Calculated properties

- ruthenium(IV) oxide in I41/amd: DFT-PBEsol mean density of states in a window of roughly ±0.2 eV centred on EF 0.678 states/eV per atom
- Ta2PbS6, 2D slab: DFT (LDA) mean density of states in a window of roughly ±0.2 eV centred on EF 0.293 states/eV per atom
- L12 Fe3Ni in Pm-3m, on the lattice of Fe3Ga: WC mean density of states in a window of roughly ±0.2 eV centred on EF 1.264 states/eV per atom, average Fermi velocity 2.743 10⁵ m/s, spin polarisation near the Fermi level -54.76 %, largest atomic spin magnetic moment 2.565 μ_B
- LaIr2Si2 in P4/nmm, +2% [001] uniaxial strain: DFT-PBEsol (remark: doubtful) mean density of states in a window of roughly ±0.2 eV centred on EF 0.618 states/eV per atom
- In3Sn in Cmmm, -0.75% biaxial strain parallel to (010): DFT-PBE mean density of states in a window of roughly ±0.2 eV centred on EF 0.456 states/eV per atom, average Fermi velocity 9.754 10⁵ m/s, ⟨σ∥⟩ (tension positive) -0.555 GPa
- tungsten telluride, 2D slab: DFT-PBE mean density of states in a window of roughly ±0.2 eV centred on EF 0.164 states/eV per atom
- SnSSe in P-6m2: r2SCAN+rVV10 mean density of states in a window of roughly ±0.2 eV centred on EF 0.359 states/eV per atom
- NbWSe4, sheet: GFN1-xTB (tight binding) mean density of states in a window of roughly ±0.2 eV centred on EF 0.688 states/eV per atom, average in-plane Young's modulus Y2D 58.34 N/m
- NbOS, 2D slab: DFT-PBEsol mean density of states in a window of roughly ±0.2 eV centred on EF 1.188 states/eV per atom
- ReSTe in P-6m2, pressurized to 8 GPa: r2SCAN+rVV10 mean density of states in a window of roughly ±0.2 eV centred on EF 0.593 states/eV per atom, spin polarisation near the Fermi level 26.55 %, largest atomic spin magnetic moment 0.679 μ_B
- ZrTi4N5 in I4/m, +2.4% [100] uniaxial strain: DFT-PBE mean density of states in a window of roughly ±0.2 eV centred on EF 0.450 states/eV per atom, strain energy Es 7.824 meV atom⁻¹, uniaxial normal stress (compression negative) 10.06 GPa
- Ge2Al2Te5 in P-3m1, +2.4% biaxial strain parallel to (0001): PW91 (remark: doubtful) mean density of states in a window of roughly ±0.2 eV centred on EF 0.113 states/eV per atom
- PtTe2 in P-3m1, +2% biaxial strain in the (10-10) plane, other dimensions held: DFT (LDA) mean density of states in a window of roughly ±0.2 eV centred on EF 0.431 states/eV per atom
- Ta2Ir3Cu3 in P-4m2, at 15 GPa: revPBE mean density of states in a window of roughly ±0.2 eV centred on EF 0.697 states/eV per atom
- ScZrPt4 in F-43m: DFT-r2SCAN mean density of states in a window of roughly ±0.2 eV centred on EF 0.664 states/eV per atom
- MnFePtNi5 in Immm, +2% [001] uniaxial strain: DFT-r2SCAN mean density of states in a window of roughly ±0.2 eV centred on EF 0.461 states/eV per atom, spin polarisation near the Fermi level -35.96 %, largest atomic spin magnetic moment 3.586 μ_B
- InPb2ReO6 in Fm-3m: DFT-PBE mean density of states in a window of roughly ±0.2 eV centred on EF 0.326 states/eV per atom, spin polarisation near the Fermi level 98.45 %, largest atomic spin magnetic moment 1.559 μ_B
- SnSiGe2 in P3m1, +1% biaxial strain in the (0001) plane: DFT (LDA) mean density of states in a window of roughly ±0.2 eV centred on EF 0.057 states/eV per atom, strain energy Es 2.262 meV atom⁻¹, ⟨σ∥⟩ (tension positive) 1.543 GPa
- Ga3Pb2S2 in R-3m: DFT-PBE mean density of states in a window of roughly ±0.2 eV centred on EF 0.553 states/eV per atom
- WNbSe2Te2 in P-6m2: DFT (LDA) mean density of states in a window of roughly ±0.2 eV centred on EF 0.583 states/eV per atom
- ZrTi3N4 in Pm-3m, +2% [001] uniaxial strain: RPBE mean density of states in a window of roughly ±0.2 eV centred on EF 0.456 states/eV per atom, strain energy Es 4.713 meV atom⁻¹, uniaxial normal stress (compression negative) 7.171 GPa
- PbTi2NbO6 in R32: DFT-PBE mean density of states in a window of roughly ±0.2 eV centred on EF 0.516 states/eV per atom, spin polarisation near the Fermi level 28.30 %, largest atomic spin magnetic moment 0.262 μ_B
- AlVC2 in P3m1: rSCAN mean density of states in a window of roughly ±0.2 eV centred on EF 0.227 states/eV per atom
- Pt2GeSi in Pmn21: DFT-PBE mean density of states in a window of roughly ±0.2 eV centred on EF 0.246 states/eV per atom